Calculated properties

S on Ge's site in diamond-cubic Ge (space group Fd-3m) (charge +2) was studied in DFT-HSE06 (remark: from a small supercell, whose images affect the defect strongly), where its shortest S–Ge distance around S (×4) equals 2.53 angstrom and its S–Ge bond-stretching force constant (4 nearest Ge neighbours) equals 1.3 eV/Å². Within r2SCAN-D4//ωB97X-D3(BJ), the reactant adduct in the vapor-phase protolysis step Ga(C2H5)(OH)2 + H2O → Ga(OH)3 + C2H6 (singlet state) (remark: not checked against measurements) is found to have a 298 K enthalpy referenced to the isolated reactants of -60.8 kJ mol⁻¹. aniline adsorbed on bare α-Al2O3(1-102) (non-dissociative adsorption, θ = 0.82 nm⁻²) was studied in rev-vdW-DF2//r2SCAN+rVV10, where its Ead (negative values indicate attraction to the surface) equals -1.77 eV. An O atom (bonded to H, and to Si of the surface) of intact adsorbed OH on a-SiO2 (4.1 Si-CH3/nm²) (adsorbed at an areal density of 0.69/nm²) was studied in HSE06 ΔSCF on r2SCAN+rVV10 geometries (remark: its lab check passed, but had no case like this; one small patch, and a learned potential made the glass; at best metastable, as a reacted form is lower; a bond of the surface opens), where its O 1s core-level binding energy (CLBE, from the surface's pre-adsorption vacuum level, aligned to one measured peak) equals 537.37 eV and its O 1s BE shift from the substrate signal equals 0.09 eV. Within B2GP-PLYP-D3(BJ)//ωB97X-D3(BJ), the gas-phase dissociative electron attachment e⁻ + Zr(NCO)(NMe2)3 → Zr(NMe2)3 + NCO⁻ (remark: not checked against measurements) is found to have a thermodynamic threshold (T = 0 K) of 2.07 eV. Within r2SCAN+rVV10//rev-vdW-DF2, Si-terminated PtSi(011) (axes b < a < c) precovered with 3.8 CH2CHCH2 per nm² with adsorbed atomic H (supercell area of 1.58 nm²) (remark: the same calculation in rev-vdW-DF2 missed its lab check on clean surfaces) is found to have an E_form (ref. H2(g)) of -0.29 eV and a shift in adsorption energy vs. the clean surface (positive if weaker) of 0.53 eV. Within r2SCAN-D4//ωB97X-D3(BJ), gaseous Zr(vinyl)(NMe2)3 (name: tris(dimethylamido)(vinyl)zirconium) (remark: not checked against measurements) is found to have an IE_v of 7.01 eV and an IE_ad (rearranged cation structure) of 6.67 eV. Within DFT-HSE06, the F_O–Sc_Mg complex in periclase (magnesium oxide) (q = +1, S = 1/2, approximately C_2v symmetry) is found to have an integrated spin density summed over all F sites of 0.04 electrons, an integrated spin density summed over all Mg sites of 0.06 electrons, an integrated spin density summed over all O sites of 0.14 electrons and an integrated spin density summed over all Sc sites of 0.76 electrons. The reaction Al-O + HBr → Al-Br + H-O of one molecule with one Al-O bond in Al3O3N glass (one representative 1.76 Å bond, attacked Al coordinated by 2 O and 2 N, leaving O by 3 Al at 93° and 137° to that bond) was studied in r2SCAN+rVV10 (remark: barely checked against measurements; a learned potential made the glass; other bonds change too; probably about 0.2 eV too low, to judge by coupled cluster on molecules; the search is unsure in glasses with a metal; the attacked bond doesn't fully break), where its reaction barrier measured from the free molecule and the empty glass equals 4.70 eV and its activation energy relative to the molecule's lowest-energy state next to the bond equals 0.19 eV. An O atom (bonded to 1 O at 1.45 Å, 1 Hf at 2.11 Å and 1 In at 2.17 Å; 4.5 Å from the defect's centre; 0.2 Å into the amorphous In2O3 from the interface) at Al on In's site with added H (charge +3; 4.1 Å into the amorphous In2O3 from the interface) in a stack of amorphous In2O3 capped with amorphous HfO2 was studied in PBEsol ΔSCF on HSE06 geometries (remark: atoms' shifts narrowly missed their lab check; one small model of the interface; includes a wider rearrangement of the stack), where its defect-induced shift in the O 1s binding energy of the same atom equals 2.87 eV, its O 1s initial-state shift referenced to the same atom without the defect equals 2.73 eV and its final-state term of ΔEB(O 1s) relative to the same atom in the defect-free model equals 0.14 eV. Within rev-vdW-DF2//r2SCAN+rVV10, the reaction Sn(NMe2)3* + F* + Ga(NMe2)3(g) → Sn(NMe2)4* + GaF(NMe2)2(g) at a top Sn atom (originally bonded to 6 F) on (001)-oriented SnF4 surface (1.65 nm² supercell) (remark: not checked against measurements; a state may be metastable) is found to have a reaction energy ΔE for taking up the ligand of 0.05 eV. Within DFT-r2SCAN, an O atom (bonded to 4 Zn; 3.41 Å from the defect) at an O vacancy (charge 0; the missing O was bonded to 1 In and 3 Zn; nearest metals Zn at 1.9 Å, In at 2.2 Å, Zn at 2.3 Å, Zn at 2.3 Å and In at 3.3 Å) in amorphous In-Zn oxide (In:Zn = 2:1) (remark: not checked against measurements; a learned potential made the glass; includes a lasting rearrangement of the glass; with the core hole its sign may differ) is found to have an initial-state chemical shift of the O 1s binding energy from its mean in the defect-free film of -0.22 eV and an initial-state O 1s core-level binding energy shift relative to the same atom in the defect-free structure of -0.11 eV. The recoil ejection of H from the surface of Si(111), with one H on each top Si atom, then modified (added H: 6.9 per nm²) (kick along the outward normal to the H atom, which has 1 H-Si bond to the surface and is outermost, 1.15 nm² cell at 0 K) was studied in HSE06 on r2SCAN geometries (remark: the same calculation in r2SCAN missed its lab check on differences between elements' cohesive energies), where its single-point removal energy of neutral H with no geometry optimization equals 3.81 eV. Within r2SCAN+rVV10, a C atom (in C5H7O2; bonded to H and 2 C) of reacted acetylacetone (enol) (split into C5H7O2 (on Y) and H (on O)) on clean bixbyite Y2O3(111) surface (adsorbed at an areal density of 0.52/nm²) (remark: other products may be lower) is found to have a bonded C–H distance of 1.08 angstrom, a smallest bonded C–C distance of 1.40 angstrom, an upper end of the C–C bond-length range of 1.42 angstrom and a height relative to the topmost heavy atom of the surface before adsorption of 1.9 angstrom. The etch step (*GeF)(*Si)2SiF + HF(g) → (*Si)2SiF2 + *GeHF (HF breaking the Si-Ge dimer bond) on Si0.5Ge0.5(100)-(2×1), with one F on each dimer atom (at the Si that starts bonded to F at 1.60, Si at 2.35, Si at 2.36 and Ge at 2.47 Å, whose 2.47 Å bond breaks, 1.22 nm² cell) was studied in transition-state theory on rev-vdW-DF2//r2SCAN+rVV10 (remark: r2SCAN+rVV10 missed its lab check on barriers; one random arrangement of the alloy), where its log10 of the rate constant in s⁻¹ for passage from the adsorbed state through the TS at 25 °C equals -8.1, its log10 of the rate constant in s⁻¹ for passage from the adsorbed state through the TS at 250 °C equals 0.8 and its log10 of the rate constant in s⁻¹ for passage from the adsorbed state through the TS at 600 °C equals 5.6. Within r2SCAN+rVV10, HCOOH precursor or reactant on an unpassivated monoclinic HfO2(001) surface (non-dissociative adsorption, θ = 0.95 nm⁻²) (remark: the surface is metastable, as it has a lower form; at best metastable, as a reacted form is lower in r2SCAN+rVV10; a bond of the surface opens) is found to have a shortest O-Hf bond length between adsorbate and surface of 1.99 angstrom, a shortest C-O bond length between adsorbate and surface of 1.40 angstrom, a shortest H···O hydrogen-bond distance in O-H···O, adsorbate as donor of 2.18 angstrom, a largest change in carbon-oxygen bond length on adsorption of 0.141 angstrom, a largest change in oxygen-hydrogen bond length on adsorption of 0.008 angstrom and a largest change in carbon-hydrogen bond length on adsorption of -0.005 angstrom. an As vacancy near the interface of Al2O3 on As-terminated GaAs(001) (9.4 Å into the GaAs from interface 1, the upper As-terminated (001) face of GaAs against Al2O3, at a site bonded to 4 Ga) was studied in DFT-HSE06 (remark: one site in one model; this method missed its lab check), where its Fermi contact coupling of 69Ga at the atom carrying the most spin, charge state +2 equals 218.7 MHz. Within binary-encounter-Bethe (BEB) theory on Hartree-Fock orbitals with an ωB97M-V threshold, gaseous SnHEt3 (name: triethylhydridotin) (remark: this method missed its lab check) is found to have a peak value of the total electron ionisation cross-section Q_ion of 21.4 Å². the vapor-phase conversion of Co(CH2CHCH2)(CO)2 into CoH(CH2CHCH2)(NH2)(CO)2 via NH3 oxidative addition was studied in ωB97M-V//ωB97X-D3(BJ) (remark: this method missed its lab check on transition metals' reaction enthalpies; a species has a lower, rearranged form; the path may end in a higher isomer of the product), where its enthalpy change from reactants to products at 298 K equals 94.6 kJ mol⁻¹, its ΔG of reaction at 100 °C and 1 bar equals 150.8 kJ mol⁻¹, its ΔG of reaction at 200 °C and 1 bar equals 166.0 kJ mol⁻¹, its ΔG of reaction at 300 °C and 1 bar equals 180.9 kJ mol⁻¹ and its ΔG of reaction at 400 °C and 1 bar equals 195.6 kJ mol⁻¹. An O atom (bonded to 2 In, 1 Ga and 1 Zn at 1.99 to 2.17 Å) in amorphous mixed oxide of indium, gallium and zinc in the atomic proportions 4:1:1 (melt-quench model no. 5, without defects) was studied in DFT-r2SCAN (remark: such values missed their lab check; a learned potential made the glass; the sign means little, as η is near 1), where its ¹⁷O quadrupolar coupling constant C_Q equals -2.00 MHz and its asymmetry parameter of the nuclear quadrupole interaction equals 0.92. the reaction Co(Me-amd)2* → Co(CH3NC(CH2)NCH3)(Me-amd)* + H* on Si-terminated CoSi2(111) precovered with 16.1 Si per nm² (1.49 nm² cell, Me-amd: N,N'-dimethylacetamidinate) was studied in harmonic transition-state theory on r2SCAN+rVV10//rev-vdW-DF2 (remark: the same calculation in rev-vdW-DF2 missed its lab check on clean surfaces' barriers; may be too fast, as any rise to the separated fragments isn't counted; may be bound too weakly, as this method favours another spin), where its log10(kf/s⁻¹) at 200 °C equals -1.6, its log10(kf/s⁻¹) at 300 °C equals 0.8, its log10(kf/s⁻¹) at 400 °C equals 2.4 and its log10 γ at 300 °C, γ = reaction probability per gas-surface collision equals 0.0. Within PBEsol ΔSCF on r2SCAN+rVV10 geometries, a C atom (in C10H31N5Ta, which has no bond to the surface; bonded to 3 H and N; one of 10 alike) of reacted Ta(NMe2)5 (turned into C10H31N5Ta (with H from the slab, with no bond to the surface)) on Ru(0001), with a full layer of H in fcc hollows (coverage 0.99 per nm²) (remark: not checked against measurements; other products may be lower; the hole is probably overscreened in this small cell; a charge-transfer final state, so the main line may lie higher) is found to have a C 1s BE shift (adsorbate-free surface WF added, ref. C bonded to 3 H and N in PDMAT gas) of 0.90 eV. A C atom (in C8H19N2Ta; bonded to 2 H, N and C; C-N 1.47 Å, C-C 1.52 Å) of the adsorbed product of the step O-H* + O-Ta(NtBu)(NEt2)2* → (O)2Ta(NtBu)(NEt2)* + HNEt2 (earlier: Ta(NtBu)(NEt2)3 binds at O-H and loses NEt2 as HNEt2) on amorphous Ta2O5 with 4.7 OH per nm² (coverage 0.79 per nm²) was studied in r2SCAN ΔSCF on r2SCAN+rVV10 geometries (remark: not checked against measurements; one small patch, and a learned potential made the glass; the surface is metastable, as it has a lower form; the product may have lower forms), where its core-level C 1s binding-energy shift (relative to C bonded to 2 H, N and C in gaseous Ta(NtBu)(NEt2)3, a mean over 6 such atoms) equals -0.78 eV, its initial-state part of the C 1s shift (relative to C bonded to 2 H, N and C in gaseous Ta(NtBu)(NEt2)3, a mean over 6 such atoms) equals 0.33 eV and its final-state (screening) part of the C 1s shift (relative to C bonded to 2 H, N and C in gaseous Ta(NtBu)(NEt2)3, a mean over 6 such atoms) equals -1.11 eV. polar orthorhombic (Pca21) HfO2 with Nd on 6.25% of the cation sites and compensating vacancies on 1.56% of the O sites ((111) film under +2% biaxial strain, one quasirandom Hf30Nd2O63 supercell, lowest of the unconstrained polarization-reversal paths found, 32 f.u. reversed) was studied in HSE06 on r2SCAN+rVV10 geometries (remark: 4f levels left out), where its theoretical VBM–CBM gap (at the transition state) equals 5.1 eV.